DFT results

formula & space group & theory & theoretical band gap [eV] \\
\hline
ordered Ta$_{0.75}$Nb$_{0.25}$Pd & I4/mmm & DFT-PBEsol & 0.00 \\
ordered PbGe$_{0.5}$Si$_{0.5}$S$_4$ & C2/m & hybrid DFT (HSE06) & 0.51 \\